Computed values

Formula  Symmetry  Method  Calculated electronic band gap [eV]  measured
alpha-CaF2  -  HSE06  9.45  band gap = 12.2 eV (fluorite, low temperature)
Ba4In2Mg  R-3m, No. 166  r2SCAN  0.00  -
AlAu2Ti5  I4/mmm, No. 139  r2SCAN  0.00  -
Al2F9V  P-3m1, No. 164  HSE06  3.58  -
C2CsFeO6  R-3, No. 148  HSE06  3.52  -
F6HgIr  R-3, No. 148  HSE06  2.00  -
TaNb2In  P4/mmm  r2SCAN  0.00  -
SrIn2UBr8  P-1  HSE06  2.16  -
Mg3Zn  Cmcm, No. 63  r2SCAN  0.00  -
Sr2GeS4  P21/m  HSE06  3.41  -
KN7P4  Pnma, No. 62  HSE06  5.37  -
AgAlCs2Sb2  Ibam, No. 72  HSE06  0.67  -
Br6CaPuRb  P-31c, No. 163  HSE06  3.50  -
Hg3PF6  P-31m  r2SCAN  0.00  -
ClMnO2Sr  Cmcm, No. 63  HSE06  4.93  -
Mn2NbV3O12  C2/m  HSE06  2.14  -